r²SCAN run on SnMgO₂ (010) surface in #11, 7.0 Å thick (remark: doubtful: it includes the strain energy of another functional's geometry) finished: surface energy = 0.9 J/m²
PW91 run on palladium monosilicide (001) surface in #129, 10.1 Å thick (remark: doubtful: it includes the strain energy of another functional's geometry) finished: surface energy = 0.9 J/m²
GGA-PBE run on Ni₂SiGe (010) surface in #26, 11.3 Å thick (remark: doubtful: it includes the strain energy of another functional's geometry) finished: surface energy = 1.9 J/m²
PET-OMat-S (machine-learned potential) run on RuFe (001) surface in #227, 7.3 Å thick (remark: not the ground state) finished: surface energy = 2.5 J/m²
r²SCAN+rVV10 run on Zn₂SSe (112̄0) surface in #160, 5.8 Å thick (remark: doubtful: it includes the strain energy of another functional's geometry) finished: surface energy = 0.6 J/m²
DFT-LDA run on Zr3C2 in R-3c, (0001) surface, 8.0 Å film (remark: doubtful: it includes the strain energy of another functional's geometry) finished: surface energy = 1.2 J/m²
GGA-PBE run on Hf2RuNi in Fm-3m, (110) surface, 9.1 Å film finished: surface energy = 1.7 J/m²
DFT-LDA run on Cu₃Ni₂ (100) surface in #12, 10.8 Å thick (remark: doubtful: it includes the strain energy of another functional's geometry) finished: surface energy = 3.0 J/m²
GGA-PBE run on ZnSrNF (100) surface in #129, 3.7 Å thick (remark: doubtful: it includes the strain energy of another functional's geometry) finished: surface energy = 0.6 J/m²
DFT-LDA run on pseudobrookite magnesium dititanate (001) surface, 10.1 Å thick (remark: doubtful: it includes the strain energy of another functional's geometry) finished: surface energy = 1.6 J/m²
GGA-PBEsol run on Hf₂GeSi₃ (100) surface in #5, 4.4 Å thick finished: surface energy = 1.7 J/m²
rigid-ion Morse (force field) run on magnesium zirconium trioxide (112̄0) surface in #161, 10.7 Å thick finished: surface energy = 2.2 J/m²
PET-OMat-S (machine-learned potential) run on Ga₃Li (111) surface in #221, 7.0 Å thick finished: surface energy = 0.5 J/m²
PET-OMat-S (machine-learned potential) run on ReFe3 in P63/mmc, (0001) surface, 8.1 Å film finished: surface energy = 2.7 J/m²
GGA-PBEsol run on Al₂PtRh (110) surface in #123, 11.0 Å thick (remark: doubtful: it includes the strain energy of another functional's geometry) finished: surface energy = 1.4 J/m²
GGA-PBEsol run on AlGaInAs₃ (010) surface in #44, 8.3 Å thick (remark: doubtful: it includes the strain energy of another functional's geometry) finished: surface energy = 0.7 J/m²
DFT-LDA run on disilver selenide (100) surface in #63, 9.0 Å thick finished: surface energy = 0.3 J/m²
PW91 run on FeSi-type OsSi in P213, (001) surface, 11.9 Å film (remark: doubtful: it includes the strain energy of another functional's geometry) finished: surface energy = 2.6 J/m²
GGA-PBEsol run on wurtzite CdTe in P63mc, (10-10) surface, 7.9 Å film finished: surface energy = 0.2 J/m²
r²SCAN run on wurtzite MgTe in P63mc, (10-10) surface, 4.0 Å film (remark: doubtful: it includes the strain energy of another functional's geometry) finished: surface energy = 0.3 J/m²
r²SCAN run on Ni2InBi in Pmn21, (100) surface, 8.1 Å film (remark: doubtful: it includes the strain energy of another functional's geometry) finished: surface energy = 0.9 J/m²
GGA-PBEsol run on beta-trigermanium tetranitride (0001) surface, 6.2 Å thick finished: surface energy = 2.1 J/m²
GGA-PBEsol run on Cd3HgTe4 in Cm, (010) surface, 9.2 Å film finished: surface energy = 0.2 J/m²
PBE+D3(BJ) run on GaInSbAs (112̄0) surface in #160, 8.6 Å thick (remark: doubtful: it includes the strain energy of another functional's geometry) finished: surface energy = 0.6 J/m²